Simulation summary

Crystal	System	Method	Remark	E$_{seg}$,min (from a bulk Rh interstitial site, negative if bound) [eV]
B at the Σ3 symmetric tilt boundary with (111) boundary plane and [1$\bar{1}$0] tilt axis in fcc Rh	one solute atom per 0.75 nm²	RPBE	the same calculation in r2SCAN missed its lab check	0.00